1. a-In-Zn-O (cation ratio In:Zn = 1:3), 13 non-hydroxyl O atoms (those within 4 Å of the defect) at two interstitial H from a split H2 (charge 0; as one H on metal and a hydroxyl; the metals nearest to either H are Zn at 1.6 Å, Zn at 2.3 Å, Zn at 2.4 Å, Zn at 2.4 Å and Zn at 2.6 Å): r2SCAN meta-GGA (remark: not checked against measurements; a learned potential made the glass) mean initial-state chemical shift in O 1s binding energy with respect to the same sites in the defect-free host -0.05 eV
2. amorphous InGaZnO4 of low density (5.24 g/cm³), 12 O atoms (those within 4 Å of the defect) at an O vacancy (charge +2; the missing O was bonded to 1 In, 1 Ga and 1 Zn; nearest metals Ga at 2.4 Å, In at 2.5 Å, Zn at 2.6 Å, Ga at 2.8 Å and Zn at 3.3 Å): r2SCAN meta-GGA (remark: not checked against measurements; a learned potential made the glass; without the cell's charged background, about 0.2 eV higher per unit of positive charge) mean initial-state chemical shift in O 1s binding energy with respect to the same sites in the defect-free host 0.24 eV
3. a-In-Zn-O (cation ratio In:Zn = 5:1), 21 O atoms (those within 4 Å of the defect) at an O vacancy holding two H (charge 0; as two H on metals; the missing O was bonded to 3 In; nearest metals In at 1.8 Å, In at 2.2 Å, In at 2.3 Å, In at 3.1 Å and In at 3.3 Å): r2SCAN meta-GGA (remark: not checked against measurements; a learned potential made the glass; includes a lasting rearrangement of the glass) mean initial-state chemical shift in O 1s binding energy with respect to the same sites in the defect-free host 0.03 eV
4. amorphous Ga-Zn oxide (Ga:Zn = 5:1), 15 O atoms (those within 4 Å of the defect) at an O vacancy holding one H (charge -1; as H on metal; the missing O was bonded to 3 Ga; nearest metals Ga at 1.8 Å, Ga at 1.8 Å, Ga at 1.9 Å, Zn at 3.6 Å and Ga at 3.6 Å): r2SCAN meta-GGA (remark: not checked against measurements; a learned potential made the glass; metals trap two of the electrons; without the cell's charged background, about 0.2 eV higher per unit of positive charge) mean initial-state chemical shift in O 1s binding energy with respect to the same sites in the defect-free host -0.17 eV